DFT results

DFT (r2SCAN) run on Sr4Pd3Sn (Pmm2) finished: shear modulus = 14.5 GPa, Young's modulus = 38.4 GPa, Poisson ratio = 0.33, density = 5.52 g/cm³, hydrostatic bulk modulus = 36.6 GPa, universal anisotropy index = 0.37
DFT (r2SCAN) run on PtNi₄V₃ (I4/mmm) finished: shear modulus = 96.7 GPa, Young's modulus = 254 GPa, Poisson ratio = 0.31, density = 10.1 g/cm³, hydrostatic bulk modulus = 228 GPa, universal anisotropy index = 1.4
DFT (r2SCAN) run on YLa₄N₅ (I4) finished: shear modulus = 53.7 GPa, Young's modulus = 141 GPa, Poisson ratio = 0.31, density = 6.60 g/cm³, hydrostatic bulk modulus = 119 GPa, universal anisotropy index = 1.5
DFT (r2SCAN) run on CoNi9Pt2 (P4/mmm) finished: shear modulus = 94.3 GPa, Young's modulus = 247 GPa, Poisson ratio = 0.31, density = 11.8 g/cm³, hydrostatic bulk modulus = 219 GPa, universal anisotropy index = 0.58
DFT (r2SCAN) run on γ-sodium molybdate finished: shear modulus = 14.8 GPa, Young's modulus = 39.4 GPa, Poisson ratio = 0.33, density = 3.27 g/cm³, hydrostatic bulk modulus = 36.6 GPa, universal anisotropy index = 6.5 [observed: Na2MoO4 (cubic, H1_1 type, Fd-3m): density = 3.6 g/cm³]
DFT (r2SCAN) run on Rh₃LaGe₂ (P6/mmm) finished: shear modulus = 87.4 GPa, Young's modulus = 222 GPa, Poisson ratio = 0.27, density = 9.38 g/cm³, hydrostatic bulk modulus = 162 GPa, universal anisotropy index = 0.07
DFT (r2SCAN) run on Pt₃NiB₂ (C2/m) finished: shear modulus = 65.6 GPa, Young's modulus = 181 GPa, Poisson ratio = 0.38, density = 15.2 g/cm³, hydrostatic bulk modulus = 246 GPa, universal anisotropy index = 3.4
DFT (r2SCAN) run on PrKO₂ (R3̄m) finished: shear modulus = 43.6 GPa, Young's modulus = 110 GPa, Poisson ratio = 0.26, density = 4.84 g/cm³, hydrostatic bulk modulus = 72.0 GPa, universal anisotropy index = 0.77
DFT (r2SCAN) run on NiLuP (P6₃/mmc) finished: shear modulus = 71.6 GPa, Young's modulus = 183 GPa, Poisson ratio = 0.28, density = 9.23 g/cm³, hydrostatic bulk modulus = 134 GPa, universal anisotropy index = 0.25
DFT (r2SCAN) run on HgCa₂O₂Br₂ (C2/m) finished: shear modulus = 9.8 GPa, Young's modulus = 27.6 GPa, Poisson ratio = 0.40, density = 5.29 g/cm³, hydrostatic bulk modulus = 45.0 GPa, universal anisotropy index = 18
DFT (r2SCAN) run on SnPtRu₂Sc₄ (R3̄m) finished: shear modulus = 49.6 GPa, Young's modulus = 132 GPa, Poisson ratio = 0.34, density = 8.06 g/cm³, hydrostatic bulk modulus = 134 GPa, universal anisotropy index = 0.41
DFT (r2SCAN) run on Rh₂ThB₂C (I4/mmm) finished: shear modulus = 71.9 GPa, Young's modulus = 195 GPa, Poisson ratio = 0.36, density = 10.3 g/cm³, hydrostatic bulk modulus = 230 GPa, universal anisotropy index = 1.1
DFT (r2SCAN) run on Mn3Ni3AsP2 (P-62m) finished: shear modulus = 64.7 GPa, Young's modulus = 167 GPa, Poisson ratio = 0.29, density = 7.00 g/cm³, hydrostatic bulk modulus = 130 GPa, universal anisotropy index = 0.07
r2SCAN+rVV10 run on C₆H₉BrN₂O₆P₂ (P1̄) finished: shear modulus = 9.5 GPa, Young's modulus = 24.6 GPa, Poisson ratio = 0.29, density = 2.07 g/cm³, hydrostatic bulk modulus = 18.0 GPa, universal anisotropy index = 5.5
DFT (r2SCAN) run on trimolybdenum phosphide (I4̄2m) finished: shear modulus = 107 GPa, Young's modulus = 284 GPa, Poisson ratio = 0.32, density = 9.16 g/cm³, hydrostatic bulk modulus = 270 GPa, universal anisotropy index = 0.12 [observed: density = 9.07 g/cm³ (α-V3S type, 298 K)]
r2SCAN+U run on Ag5Fe2F12 (C2/m) finished: shear modulus = 11.8 GPa, Young's modulus = 33.2 GPa, Poisson ratio = 0.40, density = 5.31 g/cm³, hydrostatic bulk modulus = 51.4 GPa, universal anisotropy index = 3.3